Computed values

Ac2Al9 (Cmcm) was studied in r2SCAN, from the Fermi surface, where its average unscreened plasma frequency equals 3.88 eV.

Within r2SCAN, from the Fermi surface, hexagonal AlCo3Ta2 (#194) is found to have an average unscreened plasma frequency of 2.84 eV.

Within r2SCAN, from the Fermi surface, hexagonal Al3Th (#194) is found to have an average unscreened plasma frequency of 4.58 eV.

Within r2SCAN, from the Fermi surface, orthorhombic Ir5La (#74) is found to have an average unscreened plasma frequency of 2.69 eV.

Within r2SCAN, from the Fermi surface, hexagonal Al3FeNb2 (#194) is found to have an average unscreened plasma frequency of 2.39 eV.

Within r2SCAN, from the Fermi surface, monoclinic Al2Mn (#15) is found to have an average unscreened plasma frequency of 2.97 eV.

trigonal Al2Ru2CoTi (#156) was studied in r2SCAN, from the Fermi surface, where its average unscreened plasma frequency equals 2.92 eV.

Within r2SCAN, from the Fermi surface, cubic Co2MnTa (#225) is found to have an average unscreened plasma frequency of 4.14 eV.

Within r2SCAN, from the Fermi surface, Ru2HfAl (Fm-3m) is found to have an average unscreened plasma frequency of 4.77 eV.

tetragonal Al3Os2 (#139) was studied in r2SCAN, from the Fermi surface, where its average unscreened plasma frequency equals 4.45 eV.

Within r2SCAN, from the Fermi surface, tetragonal Ni8Si (#139) is found to have an average unscreened plasma frequency of 5.47 eV.

hexagonal Al3ReTa2 (#194) was studied in r2SCAN, from the Fermi surface, where its average unscreened plasma frequency equals 2.62 eV.

HfFeAl (P-62m) was studied in r2SCAN, from the Fermi surface, where its average unscreened plasma frequency equals 2.63 eV.

Within r2SCAN, from the Fermi surface, orthorhombic NiLu (#62) is found to have an average unscreened plasma frequency of 4.00 eV.

Within r2SCAN, from the Fermi surface, monoclinic ordered HfGa0.5Al0.5 (#14) is found to have an average unscreened plasma frequency of 2.72 eV.

Within r2SCAN, from the Fermi surface, tetragonal Co2FeMn (#123) is found to have an average unscreened plasma frequency of 4.44 eV.